DFT results

We ran DFT-PBEsol on MgCd$_{3}$O$_{4}$ in Pmmm and found that its density of states within about 0.2 eV of the Fermi energy is 0.089 states/eV per atom. We ran MACE-MPA-0 (machine-learned potential) on MnFe$_{5}$GeGa in Amm2 (ε_[010] = +1%, uniaxial) and found that its strain energy E$_{s}$ is 0.627 meV/atom and its uniaxial stress σ (positive in tension) is 1.619 GPa. We ran DFT-r2SCAN on MgBeMn$_{2}$Te$_{4}$ in R3m (remark: not the ground state) and found that its volume is 30 Å^3/atom. We ran PBEsol+DMFT on CMoNTi₃ in Amm2 and found that its calculated band-gap energy is 0.0 eV. We ran DFT-r2SCAN on Y$_{4}$SiGeS$_{2}$ in Cmmm and found that its volume is 23 Å^3/atom. We ran DFT-PBEsol on CuZn4O5 in Immm and found that its density of states within about 0.2 eV of the Fermi energy is 0.255 states/eV per atom, its near-E$_{F}$ spin polarization is -57.66 % and its highest spin magnetic moment among all atomic sites is 0.557 μB. When V$_{2}$NbGa$_{2}$ in P4/mbm (ε_[110] = -0.8%, uniaxial) is calculated with DFT-r2SCAN, the density of states within about 0.2 eV of the Fermi energy is 0.469 states/eV per atom, the strain energy E$_{s}$ is 0.727 meV/atom and the uniaxial stress σ (positive in tension) is -1.996 GPa. When CrHfF$_{6}$ in I4/mmm (nonmagnetic calculation) is calculated with SCAN+rVV10 (remark: doubtful: it includes the strain energy of another functional's geometry), the total energy with respect to the ferromagnetically initialized calculation is 2719 meV per Cr atom. We ran rVV10 on C$_{26}$H$_{12}$S$_{8}$ in P$\bar{1}$ (at p = 2 GPa) (remark: doubtful) and found that its directionally averaged hole effective mass (harmonic mean) is 0.827 m_e. We ran r2SCAN+D3(BJ) on delta-gallium selenide (ε_[1$\bar{1}$00] = -2.4%, uniaxial) and found that its strain energy E$_{s}$ is 4.465 meV/atom and its uniaxial stress σ (positive in tension) is -2.407 GPa. When SnPt$_{2}$S$_{3}$Se$_{3}$ in P3m1 ((0001) biaxial strain, ε = -2.4%) is calculated with HSE06+D3, the length of lattice vector a is 3.557 Å, the cell parameter along the c axis is 17.33 Å, the mass density is 7.364 g/cm3, the nearest-neighbor distance averaged over all atoms is 2.474 Å, the shortest bond length from Sn to its first coordination sphere is 2.631 Å and the maximum first-shell bond length around tin is 2.635 Å. When LuOSe₂Te in P4/nmm is calculated with DFT-HSE06, the density of states within about 0.2 eV of the Fermi energy is 0.105 states/eV per atom.